Q: What does GGA-PBEsol give for barium silicide (BaSi2) [R-3m] (remark: doubtful)?
A: The basal-plane Drude plasma energy ħω_p is 2.777 eV.